Calculated properties

According to PBE0-D3(BJ)/SMD//B3LYP-D4, the aqueous oxidation of the Si-Ge bond of SiH2-Ge on an edge of a ten-atom cage cut from silicon and capped with H, as on a (100) face, with Si elsewhere (a cluster model of SiGe) by H2O2 (1 M etchant, +3 explicit H2O, multi-step oxidation) (remark: this method missed its lab check) has a ΔG(separated reactants → reactant complex) at 25 °C of 25.0 kJ mol⁻¹, a ΔG of the adduct intermediate with respect to the separate reactants at 25 °C of 94.6 kJ mol⁻¹, a relative free energy of TS2 with respect to the isolated reactants (Ge-O formation, Si-Ge and O-O bond cleavage, transfer of 2 H, at 25 °C) of 103.0 kJ mol⁻¹ and a Gibbs free energy of the product complex relative to the separated reactants at 25 °C of -358.8 kJ mol⁻¹.

According to DFT (r2SCAN), an O atom (bonded to 4 In; 3.12 Å from the defect) at an O vacancy with one H 3.2 Å away (charge -1; as H on metal; the missing O was bonded to 1 In and 2 Ga; the metals nearest to the vacant site are In at 1.7 Å, Ga at 1.7 Å, Ga at 2.2 Å, Ga at 2.6 Å and Ga at 3.5 Å) in a-In-Ga-O (cation ratio In:Ga = 1:1) (remark: not checked against measurements; a learned potential made the glass; metals trap two of the electrons, and in HSE06 such forms are almost never as stable as charge +1; includes a lasting rearrangement of the glass; without the cell's charged background, about 0.2 eV higher per unit of positive charge; with the core hole its sign may differ) has an O 1s BE shift (initial state only) vs. mean O BE of the defect-free film of 0.23 eV and an O 1s BE shift (initial state only, same atom, defective minus pristine) of -0.12 eV.